According to HSE06 on r2SCAN geometries, an O atom (bonded to 1 In, 1 Ga and 1 Zn; 3.73 Å from the defect) at an O vacancy (charge +2; the missing O was bonded to 1 Ga and 2 Zn; nearest metals Zn at 2.0 Å, Zn at 2.0 Å, Ga at 2.6 Å, Ga at 2.9 Å and In at 3.7 Å) in amorphous InGaZnO4 (remark: such values missed their lab check; a learned potential made the glass; includes a lasting rearrangement of the glass) has a ¹⁷O quadrupolar coupling constant C_Q of 5.26 MHz.